First-principles data

| crystal | symmetry | case | functional | remark | result |
|---|---|---|---|---|---|
| alpha-quartz SiO2 | P3221 | As on Si's site next to Zr on Si's site, charge 0, spin 1/2, about C1 symmetry, nucleus: O with 2 Si at 1.62 to 1.63 Å, 4.22 Å from the atom with the most spin | HSE06 hybrid DFT | this charge is never the stable one | ¹⁷O A_iso -3.78 MHz; anisotropic ¹⁷O hyperfine coupling constant b (A∥ = a + 2b) -2.70 MHz; electric quadrupole interaction constant eQV_zz/h of O-17 -5.13 MHz; nuclear quadrupole coupling asymmetry η 0.30; spin-up minus spin-down electron count in the atom's Voronoi cell 0.014 electrons; local s-channel spin population (PAW-sphere projection) 0.001 electrons |
| monoclinic gallia | - | Zn-N pair (Zn_Ga–N_O), charge +3, spin 1/2, on the Ga site with 4 O at a mean 1.84 Å and the O site with 3 Ga at a mean 1.91 Å, about Cs symmetry, nucleus: O with 3 Ga at 1.78 to 1.99 Å, 4.22 Å from the atom with the most spin, mean of 2 alike | PBEsol on HSE06 geometries | - | ¹⁷O A_iso -3.07 MHz; anisotropic ¹⁷O hyperfine coupling constant b (A∥ = a + 2b) -1.37 MHz; electric quadrupole interaction constant eQV_zz/h of O-17 6.73 MHz; spin-up minus spin-down electron count in the atom's Voronoi cell 0.008 electrons |
| MgO | Fm-3m | Li on Mg's site next to a vacancy of O, charge 0, spin 1/2, about C4v symmetry, nucleus: O with 6 Mg at 2.09 to 2.11 Å, 4.66 Å from the atom with the most spin, mean of 4 alike | r2SCAN on HSE06 geometries | in a test radical the isotropic part was over 25% off the all-electron value | ¹⁷O A_iso -1.44 MHz; anisotropic ¹⁷O hyperfine coupling constant b (A∥ = a + 2b) -0.17 MHz |
| monoclinic ZrO2 | P21/c | C on O's site next to Sr on Zr's site, charge -1, spin 1/2, on the O site with 3 Zr at a mean 2.09 Å, about C1 symmetry, nucleus: O with 3 Zr at 2.07 to 2.10 Å, 2.76 Å from the atom with the most spin | DD-PBE0 on HSE06 geometries | - | ¹⁷O A_iso -14.1 MHz; anisotropic ¹⁷O hyperfine coupling constant b (A∥ = a + 2b) -4.56 MHz; spin-up minus spin-down electron count in the atom's Voronoi cell 0.030 electrons |
| monoclinic hafnium dioxide | - | W-S pair (W_Hf–S_O), charge -1, spin 3/2, on the O site with 3 Hf at a mean 2.08 Å, about C1 symmetry, nucleus: O with 2 Hf at 1.99 to 2.11 Å and 1 W at 2.02 Å, 2.02 Å from the atom with the most spin | PBEsol on HSE06 geometries | - | ¹⁷O A_iso 0.87 MHz; anisotropic ¹⁷O hyperfine coupling constant b (A∥ = a + 2b) 1.95 MHz; electric quadrupole interaction constant eQV_zz/h of O-17 -1.37 MHz; spin-up minus spin-down electron count in the atom's Voronoi cell 0.126 electrons |
| bixbyite In2O3 | Ia-3 | N on O's site, charge +2, spin 1/2, about C1 symmetry, nucleus: O with 4 In at 2.09 to 2.29 Å, 3.23 Å from the atom with the most spin | r2SCAN on HSE06 geometries | in a test radical the isotropic part was over 25% off the all-electron value | ¹⁷O A_iso -7.89 MHz; anisotropic ¹⁷O hyperfine coupling constant b (A∥ = a + 2b) -4.97 MHz |
| corundum (aluminium oxide) | - | Se replacing O, charge +1, spin 1/2, about C2 symmetry, nucleus: O with 4 Al at 1.83 to 1.98 Å, 2.92 Å from the atom with the most spin, mean of 2 alike | DD-PBE0 on HSE06 geometries | this charge is never the stable one | ¹⁷O A_iso -3.77 MHz; anisotropic ¹⁷O hyperfine coupling constant b (A∥ = a + 2b) -2.14 MHz; electric quadrupole interaction constant eQV_zz/h of O-17 -2.54 MHz; spin-up minus spin-down electron count in the atom's Voronoi cell 0.012 electrons |
| HfZrO4 (HZO) | Pc | H-La pair (H_i–La_Zr), polar orthorhombic phase, Hf and Zr in alternate (001) planes, charge +1, spin 1/2, about C1 symmetry, nucleus: O with 1 Zr at 2.13 Å, 2 Hf at 2.15 to 2.24 Å and 1 La at 2.46 Å, 4.68 Å from the atom with the most spin | PBEsol on HSE06 geometries | a lower, rearranged state exists | ¹⁷O A_iso -2.54 MHz; anisotropic ¹⁷O hyperfine coupling constant b (A∥ = a + 2b) -4.71 MHz; electric quadrupole interaction constant eQV_zz/h of O-17 -1.53 MHz; spin-up minus spin-down electron count in the atom's Voronoi cell 0.029 electrons |
| cubic yttrium(III) oxide | - | Hf-Ge pair (Hf_Y–Ge_Y), charge -1, spin 1/2, on the Y site with 6 O at a mean 2.28 Å and the Y site with 6 O at a mean 2.28 Å, about C1 symmetry, nucleus: O with 1 Ge at 1.95 Å and 3 Y at 2.26 to 2.37 Å, 1.95 Å from the atom with the most spin | DD-PBE0 on HSE06 geometries | - | ¹⁷O A_iso -5.47 MHz; anisotropic ¹⁷O hyperfine coupling constant b (A∥ = a + 2b) -6.84 MHz; electric quadrupole interaction constant eQV_zz/h of O-17 -2.78 MHz; spin-up minus spin-down electron count in the atom's Voronoi cell 0.052 electrons |
| hexagonal lanthanum(III) oxide | P-3m1 | Zn replacing La, charge -2, spin 1/2, about Cs symmetry, nucleus: O with 5 La at 2.38 to 2.90 Å, 3.13 Å from the atom with the most spin, mean of 3 alike | DD-PBE0 on HSE06 geometries | this charge is never the stable one | ¹⁷O A_iso -22.2 MHz; anisotropic ¹⁷O hyperfine coupling constant b (A∥ = a + 2b) -3.81 MHz; electric quadrupole interaction constant eQV_zz/h of O-17 1.43 MHz; spin-up minus spin-down electron count in the atom's Voronoi cell 0.045 electrons |
| rutile SnO2 | P42/mnm | F on O's site next to Ga on Sn's site, charge +1, spin 1/2, about Cs symmetry, nucleus: O with 1 Ga at 2.18 Å and 2 Sn at 2.20 to 2.21 Å, with the most spin | PBEsol on HSE06 geometries | - | ¹⁷O A_iso -19.1 MHz; anisotropic ¹⁷O hyperfine coupling constant b (A∥ = a + 2b) -69.0 MHz; electric quadrupole interaction constant eQV_zz/h of O-17 -3.25 MHz; spin-up minus spin-down electron count in the atom's Voronoi cell 0.484 electrons |
| rutile GeO2 | P42/mnm | Pd on Ge's site, charge -1, spin 1/2, about C2h symmetry, nucleus: O with 2 Ge at 1.84 to 1.86 Å and 1 Pd at 1.99 Å, 1.99 Å from the atom with the most spin, mean of 2 alike | PBEsol on HSE06 geometries | - | ¹⁷O A_iso -31.6 MHz; anisotropic ¹⁷O hyperfine coupling constant b (A∥ = a + 2b) -5.38 MHz; electric quadrupole interaction constant eQV_zz/h of O-17 8.71 MHz; spin-up minus spin-down electron count in the atom's Voronoi cell 0.031 electrons |
| zircon-type hafnium orthosilicate | - | vacancy-Y pair (V_O–Y_Hf), charge 0, spin 1/2, about Cs symmetry, nucleus: O with 1 Si at 1.62 Å and 2 Hf at 2.13 to 2.29 Å, 1.62 Å from the atom with the most spin, mean of 2 alike | HSE06 hybrid DFT | this charge is never the stable one | ¹⁷O A_iso -31.5 MHz; anisotropic ¹⁷O hyperfine coupling constant b (A∥ = a + 2b) -9.75 MHz; electric quadrupole interaction constant eQV_zz/h of O-17 -3.07 MHz; nuclear quadrupole coupling asymmetry η 0.73; spin-up minus spin-down electron count in the atom's Voronoi cell 0.057 electrons; local s-channel spin population (PAW-sphere projection) 0.004 electrons |
| ZnO (zinc(II) oxide) | - | N-Ag pair (N_O–Ag_Zn), charge +1, spin 1/2, about Cs symmetry, nucleus: O with 4 Zn at 1.94 to 1.98 Å, 4.08 Å from the atom with the most spin, mean of 2 alike | r2SCAN on HSE06 geometries | this charge is never the stable one; the ground state is unsure; in a test radical the isotropic part was over 25% off the all-electron value | ¹⁷O A_iso 5.50 MHz; anisotropic ¹⁷O hyperfine coupling constant b (A∥ = a + 2b) 1.47 MHz |
| rutile titania | P42/mnm | vacancy-Ga pair (V_O–Ga_Ti), charge 0, spin 1/2, about C1 symmetry, nucleus: O with 3 Ti at 1.86 to 2.02 Å, 2.02 Å from the atom with the most spin | HSE06 hybrid DFT | the defect's images may have set the spin's place | ¹⁷O A_iso 6.35 MHz; anisotropic ¹⁷O hyperfine coupling constant b (A∥ = a + 2b) -2.90 MHz; spin-up minus spin-down electron count in the atom's Voronoi cell 0.014 electrons; local s-channel spin population (PAW-sphere projection) -0.001 electrons; l = 1 component of the spin population in the atom's PAW sphere -0.009 electrons |
| sinoite (disilicon dinitride oxide) | - | P-F pair (P_Si–F_O), charge -1, spin 1/2, about C1 symmetry, nucleus: O with 2 Si at 1.59 to 1.62 Å, 2.84 Å from the atom with the most spin | PBEsol on HSE06 geometries | this charge is never the stable one | ¹⁷O A_iso -24.4 MHz; anisotropic ¹⁷O hyperfine coupling constant b (A∥ = a + 2b) -6.29 MHz; electric quadrupole interaction constant eQV_zz/h of O-17 -5.05 MHz; spin-up minus spin-down electron count in the atom's Voronoi cell 0.051 electrons |